Simulation summary

Calculations on LaRh<sub>3</sub>(0001) surface (R-3m) with RPBE yield a DFT-RPBE N<sub>2</sub> dissociation barrier relative to the adsorbed molecule of 2.19 eV, a RPBE energy barrier for dissociative chemisorption of N<sub>2</sub>(g) of 1.12 eV, a RPBE energy of N<sub>2</sub> fragments coadsorbed on neighboring sites of 0.73 eV, a RPBE transition-state energy for N<sub>2</sub> dissociation of 1.12 eV and an adsorption energy of intact N<sub>2</sub> (RPBE) of -1.07 eV.
Calculations on NdNiAl(101) surface (Pnma) with RPBE (remark: on (101), nearest to Ni) yield a DFT-RPBE N<sub>2</sub> dissociation barrier relative to the adsorbed molecule of 0.58 eV and a RPBE transition-state energy for N<sub>2</sub> dissociation of -0.11 eV.
Calculations on HoPdIn(11-21) surface (P-62m) with RPBE yield a DFT-RPBE N<sub>2</sub> dissociation barrier relative to the adsorbed molecule of 1.45 eV, a RPBE energy barrier for dissociative chemisorption of N<sub>2</sub>(g) of 1.26 eV, a RPBE energy of N<sub>2</sub> fragments coadsorbed on neighboring sites of -0.28 eV, a RPBE transition-state energy for N<sub>2</sub> dissociation of 1.26 eV and an adsorption energy of intact N<sub>2</sub> (RPBE) of -0.19 eV.